Simulation summary

crystal & system & theory & remark & initial-state Ga 1s binding-energy shift (relative to its element's mean in the defect-free film) [eV] & initial-state Ga 1s binding-energy shift (relative to the same atom without the defect) [eV] \\
\hline
amorphous InGaZnO$_4$ with a low mass density of 5.53 g cm⁻³ & Ga atom (bonded to 4 O; 3.61 Å from the defect) at interstitial H (charge -1; as a hydroxyl; nearest metals Zn at 2.4 Å, Zn at 2.5 Å, Zn at 2.6 Å, In at 3.3 Å and Ga at 3.4 Å) & DFT-r2SCAN & not checked against measurements; a learned potential made the glass; it may ionize in a larger cell; metals trap two of the electrons, and in HSE06 such forms are almost never as stable as charge +1; includes a lasting rearrangement of the glass; without the cell's charged background, about 0.2 eV higher per unit of positive charge; with the core hole its sign may differ & 0.04 & 0.03 \\